Calculations on the As_B defect in B2AsP (P-4m2) with DD-RSH-CAM yield a transition level above valence band (+2/+1) of 0.93 eV, a transition level below conduction band (+2/+1) of 0.86 eV, a transition level above valence band (+1/0) of 1.40 eV and a transition level below conduction band (+1/0) of 0.38 eV.
With DD-RSH-CAM, we obtain for the F_O defect in Nb2O5 (niobia) (P1) (Wyckoff position 1a (0.86, 0.31, 0.41)) (remark: further charges may be stable) a transition level above valence band (+1/0) of 3.25 eV and a transition level below conduction band (+1/0) of 0.78 eV.